Computed values

[HSE06 on r2SCAN geometries] C2/m β-Ga2O3 with 4.17% V-for-Ga substitution (1.6×10²¹ dopants per cm³), periodic array of neutral dopants, site beside 6 O, at the undoped r2SCAN lattice, site symmetry m, no spin-orbit coupling (remark: not checked against measurements): theoretical mean energy of the lowest majority-channel dopant-induced gap band relative to the valence-band maximum = 1.41 eV, theoretical minimum energy of the lowest spin-majority impurity band in the band gap, measured from the valence band maximum = 1.39 eV, theoretical E_top − E_VBM of the lowest majority-spin in-gap impurity band = 1.43 eV, electron filling of the lowest-lying majority-spin impurity band within the bandgap = 100 %, localisation on the V atom of the lowest majority-spin in-gap impurity band = 83 %, fraction on the neighbours of V of the lowest majority-spin impurity band in the gap = 10 %
[HSE06 on r2SCAN geometries] 3C-SiC:Zn (F-43m, [Zn] = 1.5×10²¹ cm⁻³, 3.12% of C sites), periodic array of neutral dopants, at the undoped r2SCAN lattice, no spin-orbit coupling (remark: not checked against measurements; the valence band edge is ill-defined): theoretical mean energy of the lowest majority-channel dopant-induced gap band relative to the valence-band maximum = 0.87 eV, theoretical minimum energy of the lowest spin-majority impurity band in the band gap, measured from the valence band maximum = 0.85 eV, theoretical E_top − E_VBM of the lowest majority-spin in-gap impurity band = 1.51 eV, electron filling of the lowest-lying majority-spin impurity band within the bandgap = 100 %, localisation on the Zn atom of the lowest majority-spin in-gap impurity band = 29 %, fraction on the neighbours of Zn of the lowest majority-spin impurity band in the gap = 31 %